DFT results

compound	case	theory	remark	segregation energy from the film's middle (negative if favorable) [eV per Zr]
free-standing TiO2(110) thin film (rutile, P42/mnm, 6 cation layers)	2×1 lateral cell (38 Å²), no adsorbates, 1 substitutional Zr at Ti sites, dopants in cation layer 1 from the surface	PBEsol on r2SCAN+rVV10 geometries	the same calculation in r2SCAN+rVV10 missed its lab check	0.067